DFT results

Calculations on a C atom (in C5HF6O2; bonded to 3 F and C; C-F 1.32 to 1.41 Å, C-C 1.56 Å) of reacted hexafluoroacetylacetone (enol) (split into C5HF6O2 (on Hf and O) and H (on O)) on pristine (001) facet of m-HfO2 (adsorbate coverage of 0.95 per nm²) with r2SCAN ΔSCF on r2SCAN+rVV10 geometries (remark: not checked against measurements; the surface is metastable, as it has a lower form; other products may be lower; less sure, as electrons probably drifted into a level that the hole pulls down) yield a C 1s core-level shift with respect to the C atom of gaseous hexafluoroacetylacetone that is bonded to 3 F and C and lies 1.32, 1.34, 1.35 and 1.54 Å from its heavy neighbours of -1.48 eV and a final-state (screening) part of the C 1s shift (relative to C bonded to 3 F and C in gaseous Hhfac, 1.32, 1.34, 1.35 and 1.54 Å from its heavy neighbours) of -1.41 eV.
Calculations on a C atom (in a molecule with no bond to the surface; bonded to N and 3 C; one of 2 alike) of intact adsorbed Mo(NtBu)2(NMe2)2 on α-cristobalite SiO2(101) with 2.4 OSiMe3 and 2.4 OH per nm² (coverage 0.61 per nm²) with PBEsol ΔSCF on r2SCAN+rVV10 geometries (remark: not checked against measurements; one of several forms of this termination) yield a core-level C 1s binding-energy shift (relative to C bonded to N and 3 C in gaseous Mo(NtBu)2(NMe2)2) of -0.73 eV.